Simulation summary

[r2SCAN molecular dynamics] clean amorphous HfO2 after addition of HBr at 7.5 nm⁻², recoil ejection of HfBr3 from the surface, simulated at 0 K in a 1.19 nm² cell, one trajectory: HfBr3 (2 Hf-Br and 1 Hf-O bonds to the surface, Hf 1.29 Å below the highest atom) kicked as a whole along the outward normal with 3.584 eV, the departing fragment being the kicked atoms plus any ligands held on them, less any that have broken away (remark: may be off, as the trajectory didn't conserve energy well; a learned potential made the glass): rise of the departing fragment (at 41.8 fs) = 0.51 Å, rise of the departing fragment (at 91.3 fs) = 1.01 Å, rise of the departing fragment (at 154.3 fs) = 1.50 Å, rise of the departing fragment (at 235.3 fs) = 2.00 Å, rise of the departing fragment (at 329.8 fs) = 2.50 Å, rise of the departing fragment (at 424.3 fs) = 3.00 Å